Simulation summary

We ran DFT-PBEsol on a Ti atom occupying a Hf lattice site in Hf2PdSi2 (space group No. 127) (site fraction 1/12) and found that its substitution energy is 0.23 eV.